Simulation summary

r²SCAN gives Ag2Al3Ca (P6/mmm) (remark: metallic, and in good metals electrons carry most of the heat) an electronic thermal conductivity by Wiedemann Franz at 300 K of 69 W/(m K), a bulk over shear modulus of 1.49, a longitudinal sound speed of 5.62 km/s, a transverse sound speed of 3.34 km/s, a mean sound speed of 3.70 km/s, a Debye temperature of 412 K and a minimum lattice thermal conductivity of 0.96 W/(m K).

r²SCAN gives CaSn2Y (Amm2) (remark: metallic, and in good metals electrons carry most of the heat) an electronic thermal conductivity by Wiedemann Franz at 300 K of 15 W/(m K), a bulk over shear modulus of 1.69, a longitudinal sound speed of 4.32 km/s, a transverse sound speed of 2.48 km/s, a mean sound speed of 2.76 km/s, a Debye temperature of 268 K and a minimum lattice thermal conductivity of 0.55 W/(m K).